{"formula": "Fe2Pd8Ge", "sg": "C2/m", "xc": "r²SCAN with spin–orbit coupling", "Fe orbital magnetic moment (spin quantization axis along b) [μ_B]": 0.055, "orbital moment per Fe atom for M ∥ [0.19 0 1] [μ_B]": 0.061}
{"formula": "Cs2MoI2Cl4", "sg": "I4/mmm", "xc": "r²SCAN+U+rVV10", "Néel point [K]": 13, "magnetic transition temperature (MFA) [K]": 17, "energy span of the magnon dispersion [meV]": 4.6, "maximum magnon propagation speed [km/s]": 3.3, "lowest magnon velocity [km/s]": 2.7}
{"formula": "selenospinel CuRh2Se4", "xc": "DFT-r2SCAN", "lowest volume plasmon energy E_p [eV]": 20.13}
{"formula": "VNi4Pt", "sg": "P21/m", "xc": "r²SCAN with spin–orbit coupling", "orbital moment per V atom for M ∥ [1 0 0.54] [μ_B]": -0.001, "orbital moment per Pt atom for M ∥ [1 0 0.54] [μ_B]": 0.036, "Pt orbital magnetic moment (spin quantization axis along b) [μ_B]": 0.039}
{"formula": "BiSb3Te6", "sg": "Cm", "case": "hole carriers", "xc": "HSE06 with spin–orbit coupling", "Seebeck coefficient S at T = 600 K and doping concentration 1e+21 cm⁻³ [uV/K]": 49}
{"formula": "Pb2ZrTiO6(110) [perovskite (100)] contacted by MnPt(001)", "xc": "r²SCAN+rVV10 with HSE06 band edges", "remark": "this method failed a lab check: a barrier's change between two metals on one substrate", "n-type Schottky barrier height [eV]": -0.05, "p-type Schottky barrier height [eV]": 3.16}
{"formula": "CuAsO3", "sg": "R-3", "case": "holes", "xc": "HSE06 with spin–orbit coupling", "remark": "The holes are so heavy that they may hop rather than move in bands, which the calculation assumes", "peak τ-scaled power factor σS²/τ at 300 K [×10¹⁰ W/(m K² s)]": 19, "peak τ-scaled power factor σS²/τ at 900 K [×10¹⁰ W/(m K² s)]": 15}
{"formula": "Cs2YbCl4", "sg": "I4/mmm", "xc": "GW (G0W0@r²SCAN)", "calculated energy band gap [eV]": 2.81}